First-principles data

rev-vdW-DF2 gives the band of the rock of CH3 bonded to C (mixed with the rock of CH2 bonded to two C; rock of CH2 bonded to C and Si; the lower in wavenumber of 2 such; one mode per cell) at the reacting site after the step Si-H* + Si(nPr)(OMe)3 → Si-Si(nPr)(OMe)2* + MeOH on (2×1)-reconstructed Si(100) surface with each dimer atom capped by a single H (simulation cell of 1.2 nm²) (remark: the product may have lower forms) a harmonic frequency of 773 1/cm.
rev-vdW-DF2 predicts that the band of the rock of CH2 bonded to C and N (mixed with the rock of CH3 bonded to C; the lower in wavenumber of 2 such; 2 modes per cell) at the reacting site after the step O-H* + Hf(NEtMe)4 → O-Hf(NEtMe)3* + HNEtMe on hydroxylated α-cristobalite SiO2(101) (single silanols, 4.9 OH/nm²) (simulation cell of 1.6 nm²) (remark: such values missed their lab check in r2SCAN+rVV10; the product may have lower forms) has a harmonic band position averaged over modes with intensities as weights of 776 1/cm.
DFT (PBEsol) gives the band of the antisymmetric deformation of CH3 bonded to N (mixed with the scissor of CH2 bonded to C and N; antisymmetric deformation of CH3 bonded to C; the higher in wavenumber of 2 such; 7 modes per cell) at the reacting site after the step Hf(NEtMe)4 → Hf(NEtMe)3* + NEtMe* on bare β-Si3N4(0001) (1.5 nm² cell) (remark: such values missed their lab check in r2SCAN+rVV10; the product may have lower forms) a harmonic band position averaged over modes with intensities as weights of 1425 1/cm.
RPBE at r2SCAN's lattice predicts that interstitial H next to interstitial H in HfSiO4 (space group I41/amd) (charge -2, C2 symmetry, local vibrational mode: the 3rd highest of 4, shared by the defect's H and H) has a harmonic vibrational frequency of 1333 1/cm.
rev-vdW-DF2 gives the band of the rock of CH3 bonded to Si (mixed with the antisymmetric Si-C stretch of CH3 bonded to Si; the 3rd highest in wavenumber of 3 such; 3 modes per cell) at the reacting site after the step O-H* + SiMe3(NMe2) → O-SiMe3* + HNMe2 on hydroxylated m-HfO2(-111) with 2.3 terminal and 2.3 bridging OH groups per nm² (simulation cell of 1.3 nm²) (remark: such values missed their lab check in r2SCAN+rVV10; the product may have lower forms) a harmonic band position averaged over modes with intensities as weights of 665 1/cm.
ωB97X-D3(BJ) gives gaseous SrI2⁻ (doublet, anion of: strontium diiodide) an ω_harm (mode 1 of 3, numbered by increasing wavenumber) of 33 1/cm, an ω_harm (mode 2 of 3, numbered by increasing wavenumber) of 137 1/cm and an ω_harm (mode 3 of 3, numbered by increasing wavenumber) of 180 1/cm.
rev-vdW-DF2 gives the band of the C-C stretch of CH bonded to two C and Hf (mixed with the C-C stretch of CH bonded to two C; bend of CH bonded to two C and Hf; the 3rd highest in wavenumber of 4 such; one mode per cell) at the reacting site after the step O-H* + Hf(MeCp)2Me(OMe) → O-Hf(MeCp)2(OMe)* + CH4 on hydroxylated α-Al2O3(0001), with 15.3 bridging OH per nm² (1.4 nm² cell) (remark: such values missed their lab check in r2SCAN+rVV10; the product may have lower forms) a harmonic frequency of 1320 1/cm.
r2SCAN meta-GGA predicts that a C antisite on the Si site adjacent to a Si vacancy defect in 4H-SiC (space group P63mc) (4H polytype, charge -1, Cs symmetry, local vibrational mode: the 2nd highest of 3, in a phonon gap) (remark: its lab check passed, but had no case like this; the ground state's spin is unsure) has a harmonic vibrational frequency of 685 1/cm, a harmonic frequency with ¹³C substituted for ¹²C at the defect C atom of 681 1/cm and a harmonic vibrational frequency with carbon-13 substituted for carbon-12 at a neighboring site 1.68 Å from the defect's carbon atom of 673 1/cm.